Computed values

ferroelectric LiNbO3 [R3c], neutral Li vacancy, 40-atom cell
functional: DFT-LDA
M_tot per cell: 1 μ_B
highest spin moment of any atom: 0.106 μ_B

HfGeTi2O8 [P3], N-for-O substitution (N_O) (next to 1 Hf and 1 Ti), 4.17% N-doped
functional: vdW-DF-C09
M_tot per cell: 1 μ_B
highest spin moment of any atom: 0.726 μ_B

stibiocolumbite (SbNbO4), Sn-for-Sb substitution (Sn_Sb), 12.5% Sn-doped
functional: DFT-LDA
M_tot per cell: 1.005 μ_B
highest spin moment of any atom: 0.376 μ_B

HgMgI4 [P21/m], neutral I on the Hg site (I_Hg), 24 atoms/cell
functional: PBE+D3(BJ)
remark: doubtful
M_tot per cell: 1 μ_B

Sb4Se3Te3, Bi-for-Se substitution (Bi_Se) (site 3 of 3) in a sheet, on 1 of 6 sublattice sites
functional: GGA-PBE
remark: doubtful: the moment doesn't fit the electron count, so bands are partly filled on this k-mesh
M_tot per cell: 0.784 μ_B
highest spin moment of any atom: 0.091 μ_B

Ga2In2PAs3 [R3m], Sn-for-As substitution (Sn_As) (site 1 of 3), on 1 of 12 sublattice sites
functional: PBE+D3
remark: doubtful: the moment doesn't fit the electron count, so bands are partly filled on this k-mesh
M_tot per cell: 0.614 μ_B
highest spin moment of any atom: 0.088 μ_B

VTaO5 [Pnma], Sn-for-Ta substitution (Sn_Ta), on 1 of 4 sublattice sites
functional: GGA-PBEsol
remark: doubtful: the moment doesn't fit the electron count, so bands are partly filled on this k-mesh
M_tot per cell: 0.840 μ_B
highest spin moment of any atom: 0.178 μ_B

Ti2ZrSr3O9 [P-3], Bi-for-Ti substitution (Bi_Ti), on 1 of 6 sublattice sites
functional: PW91
M_tot per cell: 0.998 μ_B
highest spin moment of any atom: 0.175 μ_B

V2CaO6 [C2/m], Mo-for-vanadium substitution (Mo_V), 16.7% Mo-doped
functional: GGA-PBE
M_tot per cell: 1 μ_B
highest spin moment of any atom: 0.372 μ_B

TiSiC2 [P3m1], P-for-C substitution (P_C) (site 2 of 6), on 1 of 18 sublattice sites
functional: GGA-PBE
remark: doubtful
M_tot per cell: 0.007 μ_B
highest spin moment of any atom: 0.001 μ_B

3R-In2ZnS4, neutral vacant Zn site (Va_Zn), 28 atoms/cell
functional: PBE+D3(BJ)
M_tot per cell: 1.999 μ_B
highest spin moment of any atom: 0.391 μ_B

SnSi7 [P-43m], neutral vacant Sn site (Va_Sn), 32 atoms/cell
functional: GGA-PBE
remark: doubtful: the moment doesn't fit the electron count, so bands are partly filled on this k-mesh
M_tot per cell: 0.664 μ_B
highest spin moment of any atom: 0.040 μ_B

GaAl3O6 [Cm], neutral vacant Al site (Va_Al) (site 1 of 3), 30 atoms/cell
functional: r2SCAN+D3(BJ)-ATM
M_tot per cell: 3 μ_B
highest spin moment of any atom: 0.639 μ_B

CuK5Sb2 [R-3m], Pb-for-Cu substitution (Pb_Cu), with 25% lead and +1.2% equibiaxial strain parallel to (0001) in the ordered crystal's frame
functional: r2SCAN meta-GGA
M_tot per cell: 1 μ_B
highest spin moment of any atom: 0.171 μ_B

wurtzite AlN [P63mc], neutral N interstitial, under -0.5% of biaxial strain in the (0001) plane, 36-atom cell
functional: GGA-PBEsol
M_tot per cell: 1 μ_B
highest spin moment of any atom: 0.399 μ_B

CdZn2Te3 [P63mc], Al substituting for Zn (site 1 of 2), 1 in 12
functional: r2SCAN meta-GGA
remark: doubtful
M_tot per cell: 0.111 μ_B
highest spin moment of any atom: 0.027 μ_B